Computed values

According to PBEsol on HSE06 geometries, interstitial Ta in monoclinic HfO2 [P21/c] (charge 0, spin 1/2, about C1 symmetry, nucleus: Hf with 7 O at 2.02 to 2.23 Å, 3.35 Å from the atom with the most spin) has a N↑ − N↓ in the atom's Voronoi cell of 0.002 electrons.